First-principles data

Compound & System & Functional & Remark & O K-edge absorption cross section at the 1st of 3 peaks [Mb] & Peak absorption cross section at the oxygen K edge (2nd peak out of 3) [Mb] & Oxygen K-edge X-ray absorption cross section at peak 3 of 3 [Mb] \\
\hline
amorphous InGaZnO4 & O atom (of a hydroxyl; neighbours In at 2.12 Å (which has 6 O), In at 2.13 Å (6 O); H at 0.963 Å; 0.96 Å from the defect) at interstitial H (charge +1; as a hydroxyl; nearest metals In at 2.6 Å, In at 2.7 Å, Ga at 3.0 Å, Ga at 3.0 Å and Zn at 3.4 Å), 1 eV broadening, energy scale calibrated to ZnO's measured peak & r2SCAN with a full core hole & not checked against measurements; a learned potential made the glass & 1.28 & 1.02 & 0.60 \\